Calculated properties

Compound & Space group & Case & Method & Remark & Result \\
\hline
tetragonal Pb3Ti2O7 & I4/mmm, tetragonal & electrons as charge carriers & r2SCAN with spin–orbit coupling & - & S at carrier concentration 1e+18 cm⁻³ and T = 900 K -670 uV/K; S at carrier concentration 1e+19 cm⁻³ and T = 900 K -471 uV/K; S at carrier concentration 1e+20 cm⁻³ and T = 900 K -274 uV/K; S at carrier concentration 1e+21 cm⁻³ and T = 900 K -99 uV/K \\
orthorhombic YOF & Fddd, orthorhombic & electrons as charge carriers & HSE06 with spin–orbit coupling & - & S at carrier concentration 1e+18 cm⁻³ and T = 900 K -561 uV/K; S at carrier concentration 1e+19 cm⁻³ and T = 900 K -364 uV/K; S at carrier concentration 1e+20 cm⁻³ and T = 900 K -178 uV/K \\
ScGaO3 & R-3 & holes & r2SCAN with spin–orbit coupling & - & S at carrier concentration 1e+18 cm⁻³ and T = 900 K 896 uV/K; S at carrier concentration 1e+19 cm⁻³ and T = 900 K 698 uV/K; S at carrier concentration 1e+20 cm⁻³ and T = 900 K 500 uV/K; S at carrier concentration 1e+21 cm⁻³ and T = 900 K 302 uV/K \\
Pb5ZrTi4O15 & Cmm2 & electrons & r2SCAN with spin–orbit coupling & - & S at carrier concentration 1e+18 cm⁻³ and T = 900 K -697 uV/K; S at carrier concentration 1e+19 cm⁻³ and T = 900 K -499 uV/K; S at carrier concentration 1e+20 cm⁻³ and T = 900 K -300 uV/K; S at carrier concentration 1e+21 cm⁻³ and T = 900 K -103 uV/K \\
Sr3Sc2Bi4 & C2/m & holes & HSE06 with spin–orbit coupling & - & S at carrier concentration 1e+18 cm⁻³ and T = 900 K 170 uV/K; S at carrier concentration 1e+19 cm⁻³ and T = 900 K 217 uV/K; S at carrier concentration 1e+20 cm⁻³ and T = 900 K 242 uV/K; S at carrier concentration 1e+21 cm⁻³ and T = 900 K 93 uV/K \\
rhombohedral LuSF & R-3m, rhombohedral & holes & r2SCAN with spin–orbit coupling & - & S at carrier concentration 1e+18 cm⁻³ and T = 900 K 675 uV/K; S at carrier concentration 1e+19 cm⁻³ and T = 900 K 478 uV/K; S at carrier concentration 1e+20 cm⁻³ and T = 900 K 286 uV/K; S at carrier concentration 1e+21 cm⁻³ and T = 900 K 116 uV/K \\
hexagonal CaAl2O4 & P63, hexagonal & holes & HSE06 with spin–orbit coupling & - & S at carrier concentration 1e+18 cm⁻³ and T = 900 K 782 uV/K; S at carrier concentration 1e+19 cm⁻³ and T = 900 K 584 uV/K; S at carrier concentration 1e+20 cm⁻³ and T = 900 K 386 uV/K; S at carrier concentration 1e+21 cm⁻³ and T = 900 K 191 uV/K \\
rock-salt SrO & Fm-3m, cubic & holes & HSE06 with spin–orbit coupling & - & S at carrier concentration 1e+18 cm⁻³ and T = 900 K 906 uV/K; S at carrier concentration 1e+19 cm⁻³ and T = 900 K 708 uV/K; S at carrier concentration 1e+20 cm⁻³ and T = 900 K 510 uV/K; S at carrier concentration 1e+21 cm⁻³ and T = 900 K 316 uV/K \\
BaMgGe & P4/nmm & electrons & r2SCAN with spin–orbit coupling & The undoped crystal's own electrons and holes change the coefficient by 10 μV/K or more up to 10²⁰ per cm³ at 300 K, up to 10²⁰ at 600 K and up to 10²⁰ at 900 K, and the second set's often at heavier doping and lower temperature too. Those values, of which some even have their sign reversed, hang on the overlap, and on giving electrons and holes the same relaxation time. r2SCAN can close a real gap. HSE06 gives these bands no gap & S at carrier concentration 1e+18 cm⁻³ and T = 900 K 28 uV/K; S at carrier concentration 1e+19 cm⁻³ and T = 900 K 27 uV/K; S at carrier concentration 1e+20 cm⁻³ and T = 900 K 17 uV/K; S at carrier concentration 1e+21 cm⁻³ and T = 900 K -57 uV/K \\
sodalite-type Cd4Al6O12S & - & holes & r2SCAN with spin–orbit coupling & The holes are so heavy that they may hop rather than move in bands, which the calculation assumes & S at carrier concentration 1e+18 cm⁻³ and T = 900 K 945 uV/K; S at carrier concentration 1e+19 cm⁻³ and T = 900 K 747 uV/K; S at carrier concentration 1e+20 cm⁻³ and T = 900 K 549 uV/K; S at carrier concentration 1e+21 cm⁻³ and T = 900 K 350 uV/K \\
Cd2SnSiAs4 & I-4 & holes & r2SCAN with spin–orbit coupling & The undoped crystal's own electrons and holes change the coefficient by 10 μV/K or more up to 10¹⁸ per cm³ at 600 K and up to 10¹⁹ at 900 K, and the second set's often at heavier doping and lower temperature too. Those values hang on the gap, and on giving electrons and holes the same relaxation time. r2SCAN usually makes a gap too narrow. HSE06 gives these bands a gap of 0.89 eV & S at carrier concentration 1e+18 cm⁻³ and T = 900 K 35 uV/K; S at carrier concentration 1e+19 cm⁻³ and T = 900 K 450 uV/K; S at carrier concentration 1e+20 cm⁻³ and T = 900 K 282 uV/K; S at carrier concentration 1e+21 cm⁻³ and T = 900 K 125 uV/K \\
orthorhombic SnBrCl & Pnma, orthorhombic & electrons as charge carriers & HSE06 with spin–orbit coupling & - & S at carrier concentration 1e+18 cm⁻³ and T = 900 K -669 uV/K; S at carrier concentration 1e+19 cm⁻³ and T = 900 K -471 uV/K; S at carrier concentration 1e+20 cm⁻³ and T = 900 K -274 uV/K; S at carrier concentration 1e+21 cm⁻³ and T = 900 K -97 uV/K \\